We ran GGA-PBEsol on La$_2$AsBi (R$\bar{3}$m) (remark: without LO-TO splitting) and found that its highest zone-center phonon frequency is 143 cm⁻¹.

When GaAlSbP (Pm) is calculated with DFT-LDA, the mean electron effective mass is 0.09 electron masses.

We ran GGA-PBEsol on a neutral C vacancy defect in Ti$_4$C$_2$PSe (P$\bar{6}$m2) (32-atom cell) and found that its density of states within about 0.4 eV of the Fermi level is 0.449 states/eV per atom.

We ran r²SCAN on the Ca$_2$PbBr$_6$ (10$\bar{1}$0) surface (P$\bar{3}$1m) (18.9 Å film) and found that its electron affinity is 2.48 eV.

We ran r²SCAN+rVV10 on a neutral Ge vacancy defect in AgRhGeS$_4$ (Imma) (28-atom cell) (remark: doubtful) and found that its net spin moment of the cell is 1.907 μB.

When the (11-20) surface of MgCd2ZnSe4 (P3m1) (4.2 Å film) is calculated with r²SCAN, the calculated band gap is 2.88 eV.

When MnBSi (P2$_1$/m) is calculated with r²SCAN, the volume is 9.8 Å³ per atom.

When the CoNi (0001) surface (R$\bar{3}$m) (8.0 Å film) is calculated with r²SCAN+rVV10, the density of states within about 0.2 eV of the Fermi level is 1.051 states/eV per atom, the spin polarisation near the Fermi level is -74.02 % and the largest spin moment on one atom is 1.915 μB.

We ran GGA-PBEsol on Pb substituting for Sb in Zr$_5$Sb$_3$As (P6$_3$/mcm) (1 in 12) and found that its density of states within about 0.4 eV of the Fermi level is 0.540 states/eV per atom.

When the BaCaSi (100) surface (Pnma) (8.4 Å film) is calculated with HISS+SOC, the calculated band gap is 0.00 eV.

We ran HSE on the SrMgZnGa$_2$ (100) surface (I$\bar{4}$m2) (4.4 Å film) and found that its calculated band gap is 0.00 eV.

We ran DFT-LDA on MnFeCo$_6$Ga$_4$ (I4/mmm) (remark: doubtful: it includes the strain energy of another functional's geometry) and found that its energy of mixing from FeCo3Ga2 and MnCo3Ga2 in the P4/mmm structure is -1.202 meV/atom.